DD-r2SCANH with spin-orbit coupling run on Na2CdSe2 (P-3m1, trigonal) finished: theoretical energy gap = 1.95 eV
constrained RPA (on PBEsol's bands without spin) run on VP2O7 (Fdd2, orthorhombic) finished: ratio of the intersite electron-transfer energy cost to the hopping-induced orbital broadening = 17.33, U_cRPA/W for the frontier d states = 13.55, on-site Coulomb repulsion U in the frontier d bands from constrained RPA = 4.8 eV
r2SCAN+U run on Li2VIO7 (P1, triclinic) finished: formation energy = -1.54 eV per atom
r2SCAN meta-GGA run on NiOs5P (P4/mmm, tetragonal) finished: calculated density = 17.93 g/cm³, E_compound − E_competing phases = 535 meV/atom, crystal binding energy relative to isolated atoms = 6.59 eV per atom, total DOS at the Fermi energy = 1.06 per eV per atom